Simulation summary

We ran WC on NiFe (C2/m) (+1.6% uniaxial strain along [001]) and found that its density of states within about 0.2 eV of the Fermi level is 0.889 states/eV per atom, its mean Fermi velocity is 3.006 10⁵ m/s, its spin polarisation near the Fermi level is -60.43 % and its largest spin moment on one atom is 2.637 μB. As measured, unstrained Fe0.5Ni0.5 (alloy, Fm-3m) has an ordered moment of 2.6 μB (for Fe, neutron diffraction and magnetometry).